Computed values

We ran r2SCAN+rVV10 on the reaction La-O + CH3OH → La-OCH3 + H-O of one molecule with one La-O bond in non-crystalline LaAlO$_3$ (at the TS of a representative 2.64 Å La–O bond, attacked La with 7 O neighbours, leaving O with 2 Al and 1 La at 92°, 113° to the bond) (remark: a learned potential made the glass; other bonds change too; the attacked bond doesn't fully break) and found that its net Bader charge of the lanthanum atom under attack is 2.12 e, its Bader charge on the leaving O atom is -1.52 e, its AIM charge on the oxygen atom from the reactant molecule is -1.29 e and its partial charge (Bader) on the transferred H is 0.66 e.

We ran r2SCAN+rVV10 on the reaction La-O + H2O → La-OH + H-O of one molecule with one La-O bond in non-crystalline La$_2$Hf$_2$O$_7$ (single 2.42 Å bond chosen for a low TS, attacked La in LaO_6 coordination, leaving O in OHf_1La_2 coordination with angles of 104° and 131° to the bond, in the product) (remark: a learned potential made the glass; other bonds change too; the attacked bond doesn't fully break) and found that its net Bader charge of the lanthanum atom under attack is 2.21 e, its Bader charge on the leaving O atom is -1.35 e, its AIM charge on the oxygen atom from the reactant molecule is -1.36 e and its partial charge (Bader) on the transferred H is 0.64 e.